First-principles data

orthorhombic FeTeSe (Pmn2₁) was studied in rSCAN (remark: doubtful: it includes the strain energy of another functional's geometry), where its energy of mixing from FeTe2 and FeSe2 in the Pnnm structure equals 23.35 meV/atom.